Simulation summary

Within r2SCAN+rVV10, against HSE06's band edges, a substitutional P impurity at the S site in tetraarsenic trisulfide (As4S3) (Pnma, no. 62) (remark: relaxed again to a volume 9% larger than its try's) is found to have a depth of the deepest CTL from the closest band edge of 1.35 eV, a donor ionisation energy (E_C − E_D) of 2.30 eV, an acceptor ionisation energy (E_A − E_V) of 1.36 eV, a classical energy barrier to non-radiative capture at the defect of 1.91 eV and an acceptor-related emission peak energy of 1.18 eV. BiFeO4 (I4_1md, no. 109) was studied in r2SCAN+U+rVV10, where its magnetic moment equals 0.00 μB per atom. Mg3ZnO4 (R-3m, no. 166) was studied in r2SCAN+rVV10, where its shear modulus of elasticity equals 114 GPa and its Young's modulus E equals 281 GPa. Within r2SCAN, FePd (P4/nmm) is found to have a shear modulus of elasticity of 50 GPa and a Young's modulus E of 137 GPa.